{"compound": "bilayer of α-In2Se3-type Al2Se3 (fourfold side down) on α-In2Se3-type Al2Se3 (fourfold side up) midway between AcBbA BaAcB and AcBbA CbBaC stacking", "system": "bottom-up stacking notation, uppercase anions", "method": "HSE06-D3(BJ) on r2SCAN+rVV10 geometries", "remark": "not checked against measurements; sensitive to the layer spacing, which this method didn't relax", "energy relative to AcBbA BaAcB stacking [meV per unit cell]": 21.21}